Calculated properties

bare TiN(100) surface, surface Ti atom (bonded to 5 N, and to Cl and W of the adsorbate; level with the adsorbate-free surface's top heavy atom) beside reacted WCl6 (split into Cl4W (on N and Ti) and 2 × Cl (on Ti)), surface coverage 0.86 nm⁻²
functional: r2SCAN on r2SCAN+rVV10 geometries
remark: other products may be lower
Ti Bader charge (ground state): 1.77 e
final-state partial charge on Ti from Bader analysis, including the charge of the core hole: 1.41 e

anatase TiO2 (I41/amd), Ni on Ti's site, charge 0, atom: Ti with 6 O at 1.91 to 2.01 Å, 3.0 Å from the defect
functional: DFT-r2SCAN
remark: metastable, as the same atoms form a lower defect
net Bader charge on Ti in the ground state: 2.34 e
change in Ti Bader charge relative to the perfect crystal: 0.00 e